At the DFT (r2SCAN) level, Ni3Fe2GeO8 [R3m] shows a volume of 10.1 Å³/atom.
At the DFT-PBE level, SrCu2O4 [I41/a] shows a volume of 12.4 Å³/atom.